Simulation summary

Calculations on a neutral Hf monovacancy in Hf2NbTe2 (space group #139) (25-atom cell, from the pure elements) with rev-vdW-DF2 yield a formation energy of 3.0 eV.
With r2SCAN meta-GGA, we obtain for the Hf3Ti2In(010) surface (space group #65) (19.8 Å film) a density of states within about 0.2 eV of the Fermi level of 1.402 states/eV per atom.
With r2SCAN+rVV10, we obtain for Zr4CuGa (space group #124) a density of states within about 0.4 eV of the Fermi level of 1.129 states/eV per atom.
Calculations on the PdPt3Ge2(110) surface (space group #26) (9.9 Å film) with r2SCAN meta-GGA yield a density of states within about 0.2 eV of the Fermi level of 0.338 states/eV per atom.